First-principles data

Calculations on BiLiS2 (R-3m) (+1.5% biaxial strain in the (0001) plane, other dimensions held) with evGW@r2SCAN yield a computed energy gap of 2.21 eV.
Calculations on Al5InAs4P2 (P3m1) with HSE yield a computed energy gap of 2.20 eV.
With HSE, we obtain for GaAlIn2Ba4O10 (Imm2) a computed energy gap of 3.17 eV.
Calculations on PdRuZr4 (P4/mmm) with PBEsol+DMFT yield a computed energy gap of 0.00 eV.
Calculations on RuWNbTa (P4mm) with LDA+SOC yield a computed energy gap of 0.00 eV.
Calculations on LaYSbSe (P2/m) with LDA yield a computed energy gap of 0.00 eV.
Calculations on Sr5MgSe6 (C2/m) with HISS yield a computed energy gap of 3.53 eV.
With rev-vdW-DF2, we obtain for W3HfTa (I4mm) (on the lattice of TaNbW3) a computed energy gap of 0.00 eV.
With HISS, we obtain for MgTaRh2 (I4/mmm) a computed energy gap of 0.00 eV.
Calculations on RhV (Cmmm) (+3% biaxial strain in the (100) plane) with PBEsol+SOC yield a computed energy gap of 0.00 eV.
Calculations on CaBa2Se3 (P-3m1) with r²SCAN yield a computed energy gap of 2.29 eV.
With r2SCAN+rVV10, we obtain for Sn2O3 (C2/m) a computed energy gap of 1.51 eV.